DFT results

formula  space group  case  method  remark  result
Hf5CuSn3  P63/mcm  +2% isotropic strain within the (0001) plane  WC  doubtful: it includes the strain energy of another functional's geometry  energy relative to the unstrained cell 11.74 meV/atom
Ce3ZrO8  C2/c  +3.6% biaxial strain in the (010) plane, other dimensions held  PET-OMat-S (machine-learned potential)  -  energy relative to the unstrained cell 35.85 meV/atom; mean in-plane stress, positive in tension 10.63 GPa
Mg2Zn5O7  R3m  +1% isotropic strain within the (10-10) plane  MACE-MPA-0+D3(BJ) (machine-learned potential)  -  energy relative to the unstrained cell 1.429 meV/atom; mean in-plane stress, positive in tension 1.890 GPa
K2ZrWO6  P4/mmm  -0.8% isotropic strain within the (100) plane  PET-MAD-S 1.6 (machine-learned potential)  -  energy relative to the unstrained cell 1.949 meV/atom; mean in-plane stress, positive in tension -2.986 GPa